Computed values

At the HSE06@PBE level, a (010)-oriented film of Si2N2O (roughly 8 Å in thickness, outermost N sites occupied by As) shows a calculated min. direct gap of 1.700 eV. According to PBEsol, HfTa2Nb2C5 (space group Cm, no. 8) has a shortest interatomic distance of 2.213 Å.